First-principles data

Calculations on the Cr-Ni-Pd-Pt compound CrNiPdPt (I-4m2) with r²SCAN (remark: metallic, and in good metals electrons carry most of the heat) yield a K/G of 2.08, a vl of 4.96 km s⁻¹, a shear-wave speed cs of 2.69 km s⁻¹, an average sound velocity of 3.00 km s⁻¹, a Debye temperature (ΘD) of 374 K and a minimum lattice thermal conductivity κ_min of 1.0 W/(m K).
Calculations on Cs2UBr5Cl (I4mm) with HSE yield a max. abs. magnetic moment per U atom (within atomic spheres) of 1.87 Bohr magnetons.
With r2SCAN+rVV10, we obtain for C16H8F2N2O2 (P2_1/c) a N 2p PDOS per atom integrated over occupied states of 3.6, a band center ε_2p − E_VBM of occupied N states of -6.50 eV, a F 2p PDOS per atom integrated over occupied states of 5.2 and a band center ε_2p − E_VBM of occupied F states of -6.72 eV.
Calculations on the Ca-La-Ag compound CaLaAg (P-62m) with r²SCAN yield a Ca–Ag nearest-neighbor distance of 3.06 Å and a La–Ag nearest-neighbor distance of 3.40 Å.
Calculations on BaBi2CoO2(PO4)2 (P2_1/c) with r2SCAN+U yield an enthalpy of formation of -2.30 eV per atom.
With r²SCAN, we obtain for K3NaP2O7 (C222_1) a c-axis electron effective mass of 0.51 m₀, a conduction-band effective mass along a of 0.54 m₀ and an effective mass of electrons along the crystallographic b axis of 0.54 m₀.
Calculations on the La-Cu-Au compound La2CuAu (Pmc2_1) with r²SCAN yield a reflectivity at 450 nm of 46 %, a reflectivity at 550 nm of 57 %, a reflectivity at 633 nm of 63 % and a reflectivity at 650 nm of 64 %.
Calculations on Ni3PdTe8 (C2/m) with r2SCAN+rVV10 yield a reflectivity at 450 nm of 52 %, a reflectivity at 550 nm of 57 %, a reflectivity at 633 nm of 57 % and a reflectivity at 650 nm of 58 %.